{"compound": "gas-phase reaction Mo(CH2CHCH2)Cp(CO)2 → Mo(CH2CHCH2)(CO)2 + Cp", "method": "a collision-limit estimate on ωB97M-V//PBE0-D3(BJ) with Lindemann falloff", "remark": "not checked against measurements; a ground state's spin is unsure", "log10 of an upper bound on the rate constant in s⁻¹ (300 °C, in 100 Pa of N2)": -22.1}
{"compound": "the gas-phase reaction Ru(PhEt)(chd) → Ru(PhEt) + chd", "system": "PhEt: ethylbenzene, chd: 1,3-cyclohexadiene", "method": "a collision-limit estimate on ωB97M-V//PBE0-D3(BJ) with Lindemann falloff", "remark": "not checked against measurements; unsure, as CCSD(T) disagrees; the products need a change of spin", "log10 of an upper bound on the rate constant in s⁻¹ (300 °C, in 100 Pa of N2)": -9.6}
{"compound": "gas-phase reaction MoHCp(CO)3 → MoCp(CO)3 + H", "method": "a collision-limit estimate on CCSD(T)//PBE0-D3(BJ) with Lindemann falloff", "remark": "not checked against measurements", "log10 of an upper bound on the rate constant in s⁻¹ (300 °C, in 100 Pa of N2)": -9.9}
{"compound": "the gas-phase reaction HCN → CN + H", "method": "a collision-limit estimate on ωB97M(2)//PBE0-D3(BJ) with Lindemann falloff", "remark": "not checked against measurements", "log10 of an upper bound on the rate constant in s⁻¹ (300 °C, in 100 Pa of N2)": -38.5}
{"compound": "gas-phase reaction Hf(CH3)2Cp2 → Hf(CH3)Cp2 + CH3", "method": "a collision-limit estimate on r2SCAN-D4//PBE0-D3(BJ) with Lindemann falloff", "remark": "not checked against measurements", "log10 of an upper bound on the rate constant in s⁻¹ (300 °C, in 100 Pa of N2)": -5.1}
{"compound": "gas-phase reaction Al(CH3CH(CH2)CH3)Br2 → Al(CH3CHCH2)Br2 + CH3", "method": "a collision-limit estimate on ωB97M(2)//PBE0-D3(BJ) with Lindemann falloff", "remark": "not checked against measurements", "log10 of an upper bound on the rate constant in s⁻¹ (300 °C, in 100 Pa of N2)": -11.8}
{"compound": "gas-phase reaction Ni(EtCp)2 → Ni(cyclo[C(CH2)CHCHCHCH])(EtCp) + CH3", "method": "a collision-limit estimate on PBE0-D3(BJ) with Lindemann falloff", "remark": "not checked against measurements", "log10 of an upper bound on the rate constant in s⁻¹ (300 °C, in 100 Pa of N2)": -8.0}
{"compound": "gas-phase reaction Al(N(CH3)2)2(CH3O) → Al(N(CH3)2)2 + CH3O", "method": "a collision-limit estimate on PBE0-D3(BJ) with Lindemann falloff", "remark": "not checked against measurements", "log10 of an upper bound on the rate constant in s⁻¹ (300 °C, in 100 Pa of N2)": -22.2}
{"compound": "the gas-phase reaction CH3CH(CH3)CH2CH(CH3)CH3 → CH3CH(CH2)CH3 + CH3CHCH3", "method": "a collision-limit estimate on CCSD(T)//PBE0-D3(BJ) with Lindemann falloff", "remark": "not checked against measurements", "log10 of an upper bound on the rate constant in s⁻¹ (300 °C, in 100 Pa of N2)": -11.8}
{"compound": "gas-phase reaction Ti(N(CH3)2)2Cl2 → Ti(N(CH3)2)2Cl + Cl", "method": "a collision-limit estimate on ωB97M(2)//PBE0-D3(BJ) with Lindemann falloff", "remark": "not checked against measurements", "log10 of an upper bound on the rate constant in s⁻¹ (300 °C, in 100 Pa of N2)": -23.9}
{"compound": "gas-phase reaction PtO → Pt + O", "method": "a collision-limit estimate on r2SCAN-D4//PBE0-D3(BJ) with Lindemann falloff", "remark": "not checked against measurements; spin-orbit coupling is treated only roughly; a ground state's spin is unsure", "log10 of an upper bound on the rate constant in s⁻¹ (300 °C, in 100 Pa of N2)": -30.7}
{"compound": "gas-phase reaction Rh(MeCp)(chd) → Rh(MeCp) + chd", "system": "chd: 1,3-cyclohexadiene", "method": "a collision-limit estimate on r2SCAN-D4//PBE0-D3(BJ) with Lindemann falloff", "remark": "not checked against measurements; the products need a change of spin", "log10 of an upper bound on the rate constant in s⁻¹ (300 °C, in 100 Pa of N2)": -11.3}
{"compound": "gas-phase reaction Nb(CH3)3Cl2 → Nb(CH3)3Cl + Cl", "method": "a collision-limit estimate on ωB97M(2)//PBE0-D3(BJ) with Lindemann falloff", "remark": "not checked against measurements", "log10 of an upper bound on the rate constant in s⁻¹ (300 °C, in 100 Pa of N2)": -15.9}
{"compound": "gas-phase reaction AlH2(CH3CH(CH3)O) → AlH2(CH3CHO) + CH3", "method": "a collision-limit estimate on CCSD(T)//PBE0-D3(BJ) with Lindemann falloff", "remark": "not checked against measurements", "log10 of an upper bound on the rate constant in s⁻¹ (300 °C, in 100 Pa of N2)": -13.1}
{"compound": "the gas-phase reaction Ru(dmpd)2 → Ru(CH3C(CH2)CHC(CH2)CH2)(dmpd) + H", "system": "dmpd: 2,4-dimethylpentadienyl", "method": "a collision-limit estimate on PBE0-D3(BJ) with Lindemann falloff", "remark": "not checked against measurements", "log10 of an upper bound on the rate constant in s⁻¹ (300 °C, in 100 Pa of N2)": -17.0}
{"compound": "gas-phase reaction SiI3N(C(CH3)(NCH(CH3)2))(CH(CH3)2) → SiI3N(C(CH3)(NCH(CH3)2))(CHCH3) + CH3", "method": "a collision-limit estimate on PBE0-D3(BJ) with Lindemann falloff", "remark": "not checked against measurements", "log10 of an upper bound on the rate constant in s⁻¹ (300 °C, in 100 Pa of N2)": -8.4}
{"compound": "gas-phase reaction NbF4 → NbF3 + F", "method": "a collision-limit estimate on CCSD(T)//PBE0-D3(BJ) with Lindemann falloff", "remark": "not checked against measurements; a ground state's spin is unsure", "log10 of an upper bound on the rate constant in s⁻¹ (300 °C, in 100 Pa of N2)": -32.9}
{"compound": "the gas-phase reaction Rh(EtCp)(cod) → Rh(CH3)(cod) + cyclo[C(CH2)CHCHCHCH]", "system": "cod: 1,5-cyclooctadiene", "method": "transition-state theory on ωB97M-V//PBE0-D3(BJ) with Lindemann falloff", "remark": "this method missed its lab check on main-group rates; the saddle lies below the separated products; a bond opens before this saddle, over an unknown barrier", "log10 of an upper bound on the rate constant in s⁻¹ (300 °C, in 100 Pa of N2)": -12.4}
{"compound": "the gas-phase reaction WF5 → WF4 + F", "method": "a collision-limit estimate on ωB97M(2)//PBE0-D3(BJ) with Lindemann falloff", "remark": "not checked against measurements", "log10 of an upper bound on the rate constant in s⁻¹ (300 °C, in 100 Pa of N2)": -23.9}
{"compound": "the gas-phase reaction CH3CH2CHCH2 → CH3CHCHCH2 + H", "method": "a collision-limit estimate on ωB97M-V//PBE0-D3(BJ) with Lindemann falloff", "remark": "not checked against measurements", "log10 of an upper bound on the rate constant in s⁻¹ (300 °C, in 100 Pa of N2)": -14.8}
{"compound": "gas-phase reaction Sc(N(CH3)2)3 → Sc(N(CH3)2)2(CH3N) + CH3", "method": "a collision-limit estimate on r2SCAN-D4//PBE0-D3(BJ) with Lindemann falloff", "remark": "not checked against measurements", "log10 of an upper bound on the rate constant in s⁻¹ (300 °C, in 100 Pa of N2)": -7.6}
{"compound": "gas-phase reaction SiH3Br → SiH3 + Br", "method": "a collision-limit estimate on ωB97M(2)//PBE0-D3(BJ) with Lindemann falloff", "remark": "not checked against measurements", "log10 of an upper bound on the rate constant in s⁻¹ (300 °C, in 100 Pa of N2)": -21.0}
{"compound": "gas-phase reaction AlH2Cl → AlH2 + Cl", "method": "a collision-limit estimate on ωB97M-V//PBE0-D3(BJ) with Lindemann falloff", "remark": "not checked against measurements", "log10 of an upper bound on the rate constant in s⁻¹ (300 °C, in 100 Pa of N2)": -33.5}
{"compound": "gas-phase reaction SiBr2(CH3)2 → SiBr(CH3)2 + Br", "method": "a collision-limit estimate on r2SCAN-D4//PBE0-D3(BJ) with Lindemann falloff", "remark": "not checked against measurements", "log10 of an upper bound on the rate constant in s⁻¹ (300 °C, in 100 Pa of N2)": -18.4}